Computed values

With DFT (r2SCAN), we obtain for Ga5AgS8 (P-42m) a formation energy per atom of -0.76 eV atom⁻¹.
Calculations on Rh3La5 (P4/ncc) with DFT (r2SCAN) yield a formation energy per atom of -0.66 eV atom⁻¹.
Calculations on ScSbS3 (Pnma) with r2SCAN+D4 yield a formation energy per atom of -1.27 eV atom⁻¹.
Calculations on Nb3Ba6KO13 (P4mm) with DFT (r2SCAN) yield a formation energy per atom of -2.94 eV atom⁻¹.
Calculations on Re2WZrN6 (Amm2) with DFT (r2SCAN) yield a formation energy per atom of -0.76 eV atom⁻¹.
Calculations on BeSrI4 (I41/a) with r2SCAN+rVV10 yield a formation energy per atom of -1.24 eV atom⁻¹.
With r2SCAN+rVV10, we obtain for SmHgMo2O8 (P-1) a formation energy per atom of -2.34 eV atom⁻¹.
Calculations on Ba2HgTaO6 (Fm-3m) with r2SCAN+rVV10 yield a formation energy per atom of -2.52 eV atom⁻¹.